The etch step (*O)3Si(OH) + H3PO4(g) → (*O)2Si(OH)(OPO(OH)2) + *OH (H3PO4 breaking the Si-O back bond) on amorphous SiO2 surface bearing 4.1 OH per square nanometer (at the Si that starts bonded to O at 1.59, O at 1.62, O at 1.64 and O at 1.65 Å, whose 1.65 Å bond breaks, 1.45 nm² cell) was studied in transition-state theory on HSE06-D3(BJ)//r2SCAN+rVV10 (remark: r2SCAN+rVV10 missed its lab check on barriers; a higher saddle may lie on the way; one patch of a glass that a learned potential made; one site of one small amorphous model; the surface is metastable, as it has a lower form), where its log10 of the reaction rate per free site in s⁻¹ from the gas phase at 1 Torr and 600 °C equals 1.1, its base-10 logarithm of the first-order rate constant in s⁻¹ for reaction of the adsorbed reactant at 25 °C equals -7.6, its base-10 logarithm of the first-order rate constant in s⁻¹ for reaction of the adsorbed reactant at 250 °C equals 1.1 and its base-10 logarithm of the first-order rate constant in s⁻¹ for reaction of the adsorbed reactant at 600 °C equals 5.7.

Within transition-state theory on r2SCAN+rVV10, the etch step (*N)2TiF2 + H2O(g) → (*N)TiF2(OH) + *NH (H2O breaking the Ti-N back bond; once the site has reacted with 1 HF; Ti in place of the reacting Si atom; the site also has a dative bond to *NH2) on β-phase Si3N4 (0001) surface functionalized with NH2 at 6.0 groups/nm² and NH at 6.0 groups/nm² (1.50 nm² cell) (remark: this method missed its lab check on barriers) is found to have a log10 of the reaction rate per free site in s⁻¹ from the gas phase at 1 Torr and 25 °C of 3.0, a log10 of the reaction rate per free site in s⁻¹ from the gas phase at 1 Torr and 250 °C of 2.3, a log10 of the reaction rate per free site in s⁻¹ from the gas phase at 1 Torr and 600 °C of 2.1, a base-10 logarithm of the first-order rate constant in s⁻¹ for reaction of the adsorbed reactant at 25 °C of 4.6, a base-10 logarithm of the first-order rate constant in s⁻¹ for reaction of the adsorbed reactant at 250 °C of 7.4 and a base-10 logarithm of the first-order rate constant in s⁻¹ for reaction of the adsorbed reactant at 600 °C of 8.9.

Within transition-state theory on ωB97M-V//r2SCAN+rVV10, the reaction GaCl3(g) → GaCl2* + Cl* (dissociative adsorption) at the two atoms of one dimer (bare As and bare As) on clean GaAs(001)-β2(2×4) (the dimer is a top one, 2.55 nm² cell) (remark: r2SCAN+rVV10 missed its lab check on barriers) is found to have a log10 of the reaction rate per free site in s⁻¹ from the gas at 1 Torr and 550 °C of -6.2, a log10 of the reaction rate per free site in s⁻¹ from the gas at 1 Torr and 700 °C of -4.8, a log₁₀ of the first-order rate constant for reaction from the adsorbed state, in s⁻¹, at 400 °C of -8.5, a log₁₀ of the first-order rate constant for reaction from the adsorbed state, in s⁻¹, at 550 °C of -4.5 and a log₁₀ of the first-order rate constant for reaction from the adsorbed state, in s⁻¹, at 700 °C of -1.7.

The etch step CH3F(g) → CH3 (on 1 O) + F (on 1 Ti) (CH3F breaking its C-F bond) on adsorbate-free anatase TiO2(101) (1.16 nm² cell) was studied in transition-state theory on rev-vdW-DF2//r2SCAN+rVV10 (remark: not checked against measurements), where its log10 of the reaction rate per free site (s⁻¹) from the gas at 1 Torr and 25 °C equals -16.0, its log10 of the reaction rate per free site (s⁻¹) from the gas at 1 Torr and 250 °C equals -8.5, its log10 of the reaction rate per free site (s⁻¹) from the gas at 1 Torr and 600 °C equals -4.2, its log10 of the first-order rate constant in s⁻¹ for reaction of the adsorbed reactant at 25 °C equals -13.2, its log10 of the first-order rate constant in s⁻¹ for reaction of the adsorbed reactant at 250 °C equals -2.5 and its log10 of the first-order rate constant in s⁻¹ for reaction of the adsorbed reactant at 600 °C equals 3.3.

Within transition-state theory on rev-vdW-DF2//r2SCAN+rVV10, the etch step CF3I(g) → CF3 (on 1 O) + I (on 2 Hf) (CF3I breaking its C-I bond) on uncovered monoclinic HfO2 (001) (1.06 nm² cell) (remark: not checked against measurements; the surface is metastable, as it has a lower form) is found to have a log10 of the reaction rate per free site (s⁻¹) from the gas at 1 Torr and 25 °C of -16.6, a log10 of the reaction rate per free site (s⁻¹) from the gas at 1 Torr and 250 °C of -9.1, a log10 of the reaction rate per free site (s⁻¹) from the gas at 1 Torr and 600 °C of -4.9, a log10 of the first-order rate constant in s⁻¹ for reaction of the adsorbed reactant at 25 °C of -14.0, a log10 of the first-order rate constant in s⁻¹ for reaction of the adsorbed reactant at 250 °C of -2.7 and a log10 of the first-order rate constant in s⁻¹ for reaction of the adsorbed reactant at 600 °C of 3.3.

The reaction SnH4(g) + H* → SnH3* + H2(g) (exchange with a surface group; the molecule's Sn atom gives one of its own H atoms to the leaving group, and takes the surface's) at a surface Si atom on H-terminated Si(110) (1.25 nm² cell) was studied in transition-state theory on ωB97M-V//r2SCAN+rVV10 with a CCSD(T) cluster correction (remark: not checked against measurements), where its log10 of the reaction rate per free site in s⁻¹ from the gas at 1 Torr and 400 °C equals -9.8, its log10 of the reaction rate per free site in s⁻¹ from the gas at 1 Torr and 600 °C equals -6.5, its log10 of the reaction rate per free site in s⁻¹ from the gas at 1 Torr and 800 °C equals -4.3, its log10 of the reaction rate per free site in s⁻¹ from the gas at 1 Torr and 1000 °C equals -2.8 and its log₁₀ of the first-order rate constant for reaction from the adsorbed state, in s⁻¹, at 400 °C equals -1.9.

Within transition-state theory on HSE06-D3(BJ)//r2SCAN+rVV10, the reaction SiH2Cl2(g) → SiHCl2* + H* (dissociative adsorption; SiHCl2 goes to the Ge atom and H to the Si atom) at two bonded surface atoms (bare Si and bare Ge) on otherwise H-covered Si(110) (1.25 nm² cell) (remark: r2SCAN+rVV10 missed its lab check on barriers) is found to have a log10 of the reaction rate per free site in s⁻¹ from the gas at 1 Torr and 400 °C of 1.5, a log10 of the reaction rate per free site in s⁻¹ from the gas at 1 Torr and 600 °C of 1.5, a log10 of the reaction rate per free site in s⁻¹ from the gas at 1 Torr and 800 °C of 1.4, a log10 of the reaction rate per free site in s⁻¹ from the gas at 1 Torr and 1000 °C of 1.5, a log₁₀ of the first-order rate constant for reaction from the adsorbed state, in s⁻¹, at 400 °C of 8.5 and a log₁₀ of the first-order rate constant for reaction from the adsorbed state, in s⁻¹, at 600 °C of 9.2.

The reaction SiH4(g) + Cl* → SiH3* + HCl(g) (exchange with a surface group; the two bonds swap partners) at a surface Ge atom on Cl-terminated Ge(111) (1.25 nm² cell) was studied in transition-state theory on RPBE//r2SCAN+rVV10 (remark: not checked against measurements), where its log10 of the reaction rate per free site in s⁻¹ from the gas at 1 Torr and 300 °C equals -25.6, its log10 of the reaction rate per free site in s⁻¹ from the gas at 1 Torr and 400 °C equals -21.3 and its log10 of the reaction rate per free site in s⁻¹ from the gas at 1 Torr and 500 °C equals -18.2.

The reaction Ga(CH3)3(g) → Ga(CH3)2* + CH3* (dissociative adsorption; Ga(CH3)2 goes to the As atom and CH3 to the In atom) at two bonded surface atoms (bare In and bare As) on clean InAs(110) (1.57 nm² cell) was studied in transition-state theory on RPBE//r2SCAN+rVV10 (remark: r2SCAN+rVV10 missed its lab check on barriers), where its log10 of the reaction rate per free site in s⁻¹ from the gas at 1 Torr and 400 °C equals -4.7, its log10 of the reaction rate per free site in s⁻¹ from the gas at 1 Torr and 550 °C equals -3.8 and its log10 of the reaction rate per free site in s⁻¹ from the gas at 1 Torr and 700 °C equals -3.2.

The reaction SiH2Cl2(g) → SiH2Cl* + Cl* (dissociative adsorption) at the two atoms of one dimer (bare Si and bare Si) on H-passivated Si0.25Ge0.75(001)-2×1, except at the reaction site (2.51 nm² cell) was studied in transition-state theory on HSE06-D3(BJ)//r2SCAN+rVV10 (remark: r2SCAN+rVV10 missed its lab check on barriers; one random arrangement of the alloy), where its log10 of the reaction rate per free site in s⁻¹ from the gas at 1 Torr and 300 °C equals 4.6, its log10 of the reaction rate per free site in s⁻¹ from the gas at 1 Torr and 400 °C equals 4.2, its log10 of the reaction rate per free site in s⁻¹ from the gas at 1 Torr and 500 °C equals 3.8, its log₁₀ of the first-order rate constant for reaction from the adsorbed state, in s⁻¹, at 300 °C equals 10.7, its log₁₀ of the first-order rate constant for reaction from the adsorbed state, in s⁻¹, at 400 °C equals 10.8 and its log₁₀ of the first-order rate constant for reaction from the adsorbed state, in s⁻¹, at 500 °C equals 10.9.

Within transition-state theory on HSE06-D3(BJ)//r2SCAN+rVV10, the etch step CH2F2(g) → CH2 (on 1 N) + 2 F (each on 1 Al) (CH2F2 breaking its C-F bond) on bare (10-10)-oriented AlN substrate (0.93 nm² cell) (remark: not checked against measurements) is found to have a log10 of the reaction rate per free site in s⁻¹ from the gas phase at 1 Torr and 250 °C of -0.6, a log10 of the reaction rate per free site in s⁻¹ from the gas phase at 1 Torr and 600 °C of 0.5, a base-10 logarithm of the first-order rate constant in s⁻¹ for reaction of the adsorbed reactant at 25 °C of -4.5, a base-10 logarithm of the first-order rate constant in s⁻¹ for reaction of the adsorbed reactant at 250 °C of 3.0 and a base-10 logarithm of the first-order rate constant in s⁻¹ for reaction of the adsorbed reactant at 600 °C of 7.0.

The reaction SiH4(g) → SiH3* + H* (dissociative adsorption; SiH3 goes to the P atom and H to the In atom) at two bonded surface atoms (bare In and bare P) on bare InP(110) (1.47 nm² cell) was studied in transition-state theory on HSE06-D3(BJ)//r2SCAN+rVV10 (remark: r2SCAN+rVV10 missed its lab check on barriers), where its log10 of the reaction rate per free site (s⁻¹) from the gas phase at 1 Torr and 400 °C equals -2.6, its log10 of the reaction rate per free site (s⁻¹) from the gas phase at 1 Torr and 550 °C equals -1.5, its log10 of the reaction rate per free site (s⁻¹) from the gas phase at 1 Torr and 700 °C equals -0.7, its log10 of the first-order rate constant in s⁻¹ for barrier crossing from the adsorbed state at 400 °C equals 3.3, its log10 of the first-order rate constant in s⁻¹ for barrier crossing from the adsorbed state at 550 °C equals 4.9 and its log10 of the first-order rate constant in s⁻¹ for barrier crossing from the adsorbed state at 700 °C equals 6.0.

Within transition-state theory on r2SCAN+rVV10, the etch step *NH + HCl(g) → Cl (on 1 Ga) + *NH-H (HCl splitting its H-Cl bond) on GaN(10-10) with each surface Ga terminated by one F and each surface N by one H (0.99 nm² cell) (remark: not checked against measurements) is found to have a log10 of the reaction rate per free site in s⁻¹ from the gas phase at 1 Torr and 25 °C of -20.7, a log10 of the reaction rate per free site in s⁻¹ from the gas phase at 1 Torr and 250 °C of -10.8, a log10 of the reaction rate per free site in s⁻¹ from the gas phase at 1 Torr and 600 °C of -5.5, a base-10 logarithm of the first-order rate constant in s⁻¹ for reaction of the adsorbed reactant at 25 °C of -19.3, a base-10 logarithm of the first-order rate constant in s⁻¹ for reaction of the adsorbed reactant at 250 °C of -6.1 and a base-10 logarithm of the first-order rate constant in s⁻¹ for reaction of the adsorbed reactant at 600 °C of 0.9.

The etch step HCl(g) → Cl (on 1 Al) + H (on 1 O) (HCl splitting its H-Cl bond, starting over Al and O) on Al2O3 (amorphous, F coverage 7.2 nm⁻²) (1.11 nm² cell) was studied in transition-state theory on HSE06-D3(BJ)//r2SCAN+rVV10 (remark: not checked against measurements; a lower path may exist; a surface atom is also pulled from its site; one patch of a glass that a learned potential made; the surface is metastable, as it has a lower form), where its log10 of the reaction rate per free site in s⁻¹ from the gas phase at 1 Torr and 250 °C equals 4.8, its log10 of the reaction rate per free site in s⁻¹ from the gas phase at 1 Torr and 600 °C equals 4.0, its base-10 logarithm of the first-order rate constant in s⁻¹ for reaction of the adsorbed reactant at 25 °C equals 6.1, its base-10 logarithm of the first-order rate constant in s⁻¹ for reaction of the adsorbed reactant at 250 °C equals 9.1 and its base-10 logarithm of the first-order rate constant in s⁻¹ for reaction of the adsorbed reactant at 600 °C equals 10.7.

The reaction (O)2GaMe* + H2O → (O)2Ga(OH)* + CH4 (co-reactant's ligand exchange; following O-H* + GaMe3 → O-GaMe2* + CH4 and then O-H* + O-GaMe2* → (O)2GaMe* + CH4; the grafted Ga is bonded to two O and two OH of the surface) on hydroxylated β-Ga2O3(010) surface (5.8 terminal OH nm⁻², 5.8 bridging OH nm⁻²) (1.37 nm² cell) was studied in transition-state theory on HSE06-D3(BJ)//r2SCAN+rVV10 (remark: r2SCAN+rVV10 missed its lab check on barriers; a higher saddle may lie on the way; a lower path may exist; the barrier may be largely the molecule's release from another site), where its log10 of the reaction rate per free site in s⁻¹ from the gas at 1 Torr and 200 °C equals -4.0, its log10 of the reaction rate per free site in s⁻¹ from the gas at 1 Torr and 300 °C equals -3.1, its log10 of the reaction rate per free site in s⁻¹ from the gas at 1 Torr and 400 °C equals -2.4, its log₁₀ of the first-order rate constant for reaction from the adsorbed state, in s⁻¹, at 100 °C equals -6.9, its log₁₀ of the first-order rate constant for reaction from the adsorbed state, in s⁻¹, at 200 °C equals -2.7 and its log₁₀ of the first-order rate constant for reaction from the adsorbed state, in s⁻¹, at 300 °C equals -0.1.

The reaction AsH3(g) → AsH2* + H* (dissociative adsorption; AsH2 goes to the Al atom and H to the As atom) at two bonded surface atoms (bare Al and bare As) on clean AlAs (110) (1.36 nm² cell) was studied in transition-state theory on r2SCAN+rVV10 (remark: this method missed its lab check on barriers; a higher saddle may lie on the way), where its log10 of the reaction rate per free site in s⁻¹ from the gas at 1 Torr and 400 °C equals 0.4, its log10 of the reaction rate per free site in s⁻¹ from the gas at 1 Torr and 550 °C equals 0.8, its log10 of the reaction rate per free site in s⁻¹ from the gas at 1 Torr and 700 °C equals 1.2, its log₁₀ of the first-order rate constant for reaction from the adsorbed state, in s⁻¹, at 400 °C equals 5.0, its log₁₀ of the first-order rate constant for reaction from the adsorbed state, in s⁻¹, at 550 °C equals 6.5 and its log₁₀ of the first-order rate constant for reaction from the adsorbed state, in s⁻¹, at 700 °C equals 7.4.

The reaction GeH4(g) → GeH3* + H* (dissociative adsorption; GeH3 goes to the C atom and H to the Si atom) at an atom of a step's edge and a top atom bonded to it (bare C and bare Si) on stepped (0001) surface of 4H-SiC (bilayer step height), all other surface sites capped by H (2.62 nm² cell) was studied in transition-state theory on HSE06-D3(BJ)//r2SCAN+rVV10 (remark: r2SCAN+rVV10 missed its lab check on barriers), where its log10 of the reaction rate per free site in s⁻¹ from the gas at 1 Torr and 1100 °C equals 3.7, its log10 of the reaction rate per free site in s⁻¹ from the gas at 1 Torr and 1350 °C equals 3.6, its log10 of the reaction rate per free site in s⁻¹ from the gas at 1 Torr and 1600 °C equals 3.5, its log₁₀ of the first-order rate constant for reaction from the adsorbed state, in s⁻¹, at 1100 °C equals 10.9, its log₁₀ of the first-order rate constant for reaction from the adsorbed state, in s⁻¹, at 1350 °C equals 11.0 and its log₁₀ of the first-order rate constant for reaction from the adsorbed state, in s⁻¹, at 1600 °C equals 11.1.

The etch step HF(g) → F (on 1 Ga) + H (on 1 O) (HF splitting its H-F bond, starting over Ga and O) on a-InGaZnO4 surface, OH coverage 6.9 nm⁻² (1.16 nm² cell) was studied in transition-state theory on RPBE//r2SCAN+rVV10 (remark: not checked against measurements; one patch of a glass that a learned potential made; the surface is metastable, as it has a lower form), where its log10 of the reaction rate per free site (s⁻¹) from the gas at 1 Torr and 600 °C equals 2.9, its log10 of the first-order rate constant in s⁻¹ for reaction of the adsorbed reactant at 25 °C equals 5.5, its log10 of the first-order rate constant in s⁻¹ for reaction of the adsorbed reactant at 250 °C equals 8.6 and its log10 of the first-order rate constant in s⁻¹ for reaction of the adsorbed reactant at 600 °C equals 10.3.

Within transition-state theory on HSE06-D3(BJ)//r2SCAN+rVV10, the reaction SiH4(g) → SiH3* + H* (dissociative adsorption; SiH3 goes to the P atom and H to the Ga atom) at two bonded surface atoms (bare Ga and bare P) on clean GaP(110) (1.25 nm² cell) (remark: r2SCAN+rVV10 missed its lab check on barriers) is found to have a log10 of the reaction rate per free site (s⁻¹) from the gas phase at 1 Torr and 400 °C of -2.5, a log10 of the reaction rate per free site (s⁻¹) from the gas phase at 1 Torr and 550 °C of -1.6, a log10 of the reaction rate per free site (s⁻¹) from the gas phase at 1 Torr and 700 °C of -0.9, a log10 of the first-order rate constant in s⁻¹ for barrier crossing from the adsorbed state at 400 °C of 3.5, a log10 of the first-order rate constant in s⁻¹ for barrier crossing from the adsorbed state at 550 °C of 4.9 and a log10 of the first-order rate constant in s⁻¹ for barrier crossing from the adsorbed state at 700 °C of 5.8.

The ligand transfer F* + SiCl2(CH3)2 → Cl* + SiFCl(CH3)2, which hands Cl to a top Sn atom (originally bonded to 6 F) on SnF4 (001) surface (1.65 nm² cell) was studied in transition-state theory on rev-vdW-DF2//r2SCAN+rVV10 (remark: r2SCAN+rVV10 missed its lab check on barriers; a higher saddle may lie on the way), where its log10 of the reaction rate per free site (s⁻¹) from the gas at 1 Torr and 150 °C equals -5.5, its log10 of the reaction rate per free site (s⁻¹) from the gas at 1 Torr and 250 °C equals -4.5, its log10 of the reaction rate per free site (s⁻¹) from the gas at 1 Torr and 350 °C equals -3.8, its log10 of the first-order rate constant in s⁻¹ for reaction of the adsorbed reactant at 150 °C equals 2.1, its log10 of the first-order rate constant in s⁻¹ for reaction of the adsorbed reactant at 250 °C equals 4.2 and its log10 of the first-order rate constant in s⁻¹ for reaction of the adsorbed reactant at 350 °C equals 5.6.